Calculated properties

With CCSD(T)//ωB97X-D3(BJ), we obtain for the gas-phase dissociative electron attachment e⁻ + ScCl3(NCMe) → ScCl2(NCMe)⁻ (rearranged) + Cl (NCMe: acetonitrile) (remark: not checked against measurements) a thermochemical threshold energy at 0 K of 1.55 eV.
With ωB97M-V//ωB97X-D3(BJ), we obtain for the gas-phase dissociative ionization e⁻ + ZrCp(NMe2)3 → ZrCp(NMe2)2 + NMe2⁺ (rearranged) + 2 e⁻ (remark: not checked against measurements) a thermochemical threshold energy at 0 K of 9.30 eV.